DFT results

Task: estimate the r2SCAN result for an O atom (bonded to 4 In; 2.99 Å from the defect) at interstitial H (charge -1; as H on metal; nearest metals In at 1.8 Å, In at 1.9 Å, Ga at 2.8 Å, In at 3.4 Å and Ga at 3.5 Å) in amorphous InGaZnO_x (In/Ga/Zn molar ratio 2/1/1) (remark: such values missed their lab check; a learned potential made the glass; usually not the lowest form at this charge; the sign means little, as η is near 1).
Answer: ¹⁷O C_Q 2.02 MHz and ηQ 0.92

Task: estimate the LAK on r2SCAN geometries result for an O atom (bonded to 1 In and 3 Zn; 3.83 Å from the defect) at interstitial H (charge -1; as a hydroxyl; nearest metals Zn at 2.4 Å, Zn at 2.4 Å, Zn at 2.5 Å, In at 2.7 Å and In at 3.0 Å) in amorphous In-Zn oxide (In:Zn = 1:1) (remark: such values missed their lab check; a learned potential made the glass; it may ionize in a larger cell; metals trap two of the electrons, and in HSE06 such forms are almost never as stable as charge +1).
Answer: ¹⁷O C_Q -2.08 MHz

Task: estimate the r2SCAN result for an O atom (neighbours Ga at 1.93 Å (which has 5 O), In at 2.12 Å (6 O), In at 2.27 Å (6 O), In at 2.58 Å (6 O); 2.44 Å from the defect) at interstitial H (charge -1; as H on metal; nearest metals In at 1.9 Å, In at 2.2 Å, In at 2.5 Å, In at 2.6 Å and Zn at 3.2 Å) in amorphous InGaZnO_x (In/Ga/Zn molar ratio 4/1/1) (remark: such values missed their lab check; a learned potential made the glass; usually not the lowest form at this charge; includes a lasting rearrangement of the glass).
Answer: ¹⁷O C_Q -2.34 MHz and ηQ 0.40

Q: What does HSE06 on r2SCAN geometries give for an O atom (bonded to 2 In, 1 Ga and 1 Zn; 3.88 Å from the defect) at interstitial H (charge -1; as H on metal; nearest metals Zn at 1.6 Å, Zn at 1.7 Å, Ga at 2.7 Å, Zn at 3.1 Å and In at 3.1 Å) in InGaZnO4 in a low-density amorphous state at 5.24 g/cm³ (remark: such values missed their lab check; a learned potential made the glass; usually not the lowest form at this charge; the sign means little, as η is near 1)?
A: The ¹⁷O C_Q is -2.90 MHz.

Q: What does r2SCAN give for an O atom (bonded to 1 In, 1 Ga and 1 Zn; 3.84 Å from the defect) at an O vacancy (charge +2; the missing O was bonded to 1 In, 1 Ga and 1 Zn; nearest metals Zn at 1.7 Å, Ga at 2.0 Å, In at 2.3 Å, Ga at 2.6 Å and Ga at 2.8 Å) in amorphous InGaZnO_x (In/Ga/Zn molar ratio 1/3/2) (remark: such values missed their lab check; a learned potential made the glass)?
A: The ¹⁷O C_Q is 5.99 MHz and the ηQ is 0.34.

Q: What does LAK on r2SCAN geometries give for an O atom (bonded to 2 In, 1 Ga and 1 Zn at 1.96 to 2.25 Å) in amorphous In-Ga-Zn oxide (In:Ga:Zn = 2:2:1) (defect-free, quenched sample 3) (remark: such values missed their lab check; a learned potential made the glass)?
A: The ¹⁷O C_Q is 3.35 MHz.

Task: estimate the r2SCAN result for an O atom (bonded to 1 In and 2 Ga; 2.49 Å from the defect) at an O vacancy holding one H (charge -1; as H on metal; the missing O was bonded to 1 In, 2 Ga and 1 Zn; nearest metals Ga at 1.8 Å, In at 2.0 Å, In at 2.2 Å, Zn at 2.5 Å and In at 3.2 Å) in amorphous InGaZnO_x (In/Ga/Zn molar ratio 1/2/1) (remark: such values missed their lab check; a learned potential made the glass; the structure isn't a minimum in HSE06; metals trap two of the electrons, and in HSE06 such forms are almost never as stable as charge +1).
Answer: ¹⁷O C_Q 5.15 MHz and ηQ 0.54

Task: estimate the HSE06 on r2SCAN geometries result for an O atom (bonded to 2 In and 1 Zn; 3.49 Å from the defect) at an O vacancy holding two H (charge +2; as one H on metal and a hydroxyl; the missing O was bonded to 3 In and 1 Ga; nearest metals Ga at 1.8 Å, In at 2.3 Å, In at 2.3 Å, In at 2.3 Å and In at 3.5 Å) in amorphous In-Ga-Zn oxide (In:Ga:Zn = 5:1:3) (remark: such values missed their lab check; a learned potential made the glass).
Answer: ¹⁷O C_Q 2.51 MHz

Q: What does r2SCAN give for an O atom (bonded to 3 In and 1 Zn at 1.93 to 2.24 Å) in amorphous InGaZnO_x (In/Ga/Zn molar ratio 3/1/1) (defect-free, quenched sample 2) (remark: such values missed their lab check; a learned potential made the glass)?
A: The ¹⁷O C_Q is 3.57 MHz and the ηQ is 0.41.

Q: What does HSE06 on r2SCAN geometries give for an O atom (bonded to 3 Ga; 2.46 Å from the defect) at an O vacancy holding two H (charge 0; as two H on metals; the missing O was bonded to 3 Ga; nearest metals Ga at 1.7 Å, Ga at 1.9 Å, Ga at 2.1 Å, Ga at 2.9 Å and Ga at 3.2 Å) in am-Ga2O3 (remark: such values missed their lab check; a learned potential made the glass)?
A: The ¹⁷O C_Q is 3.56 MHz.

Q: What does LAK on r2SCAN geometries give for an O atom (bonded to 1 In, 1 Ga and 1 Zn; 1.85 Å from the defect) at interstitial H (charge -1; as a hydroxyl; nearest metals Ga at 2.4 Å, In at 2.7 Å, In at 2.8 Å, Zn at 3.0 Å and In at 3.0 Å) in amorphous InGaZnO_x (In/Ga/Zn molar ratio 1/1/2) (remark: such values missed their lab check; a learned potential made the glass; it may ionize in a larger cell; metals trap two of the electrons, and in HSE06 such forms are almost never as stable as charge +1; includes a lasting rearrangement of the glass)?
A: The ¹⁷O C_Q is 3.56 MHz.

Task: estimate the r2SCAN result for an O atom (bonded to 3 Zn; 3.50 Å from the defect) at an O vacancy holding one H (charge -1; as H on metal; the missing O was bonded to 4 Zn; nearest metals Zn at 1.3 Å, Zn at 1.7 Å, Zn at 1.7 Å, Zn at 2.8 Å and In at 3.3 Å) in amorphous oxide of In and Zn in the atomic ratio 1:3 (remark: such values missed their lab check; a learned potential made the glass; it may ionize in a larger cell; metals trap two of the electrons, and in HSE06 such forms are almost never as stable as charge +1; includes a lasting rearrangement of the glass).
Answer: ¹⁷O C_Q 4.37 MHz and ηQ 0.61

Q: What does HSE06 on r2SCAN geometries give for an O atom (bonded to 3 In and 1 Zn; 3.24 Å from the defect) at interstitial H (charge -1; as H on metal; nearest metals In at 1.9 Å, In at 1.9 Å, Ga at 2.8 Å, Ga at 2.9 Å and In at 3.2 Å) in amorphous InGaZnO_x (In/Ga/Zn molar ratio 4/2/3) (remark: such values missed their lab check; a learned potential made the glass; usually not the lowest form at this charge)?
A: The ¹⁷O C_Q is 4.50 MHz.

Task: estimate the LAK on r2SCAN geometries result for an O atom (bonded to 3 In and 1 Ga; 2.52 Å from the defect) at interstitial H (charge -1; as a hydroxyl; nearest metals In at 2.6 Å, Ga at 2.7 Å, In at 2.7 Å, In at 2.7 Å and In at 2.8 Å) in amorphous InGaZnO_x (In/Ga/Zn molar ratio 10/1/1) (remark: such values missed their lab check; a learned potential made the glass; it may ionize in a larger cell; metals trap two of the electrons, and in HSE06 such forms are almost never as stable as charge +1).
Answer: ¹⁷O C_Q 2.11 MHz